First-principles data

According to DFT-r2SCAN, Zn$_6$Hg$_2$S$_6$TeSe in Imm2, no. 44 (+1.6% (001) biaxial strain) has a computed E$_g$ of 1.07 eV.